Computed values

According to vdW-DF2, the (11-20) surface of NaFeO6I (P312) (10.0 Å film) (remark: doubtful: it includes the strain energy of another functional's geometry) has a surface energy per unit area of 0.84 J m⁻².

At the DFT-PBEsol level, a (100) slab of AgCuAl$_2$Te$_4$ (I$\bar{4}$2m) (9.1 Å film) shows a surface energy per unit area of 0.81 J m⁻².